Sr2HfTiO6 (P4/mmm), at 12 GPa by DFT-PBEsol => effective mass of electrons 0.56 mₑ
MoW3 (Fm-3m), +2% biaxial strain in the (001) plane by TPSS => calculated energy gap 0.00 eV